According to DFT (PBEsol), a Bi-for-As substitution (Bi_As) (site 2 of 2) in monoclinic In₇P₂As₂Sb₃ [Cm, no. 8] (1 in every 6 substituted) has an energy of substitution of 0.6 eV.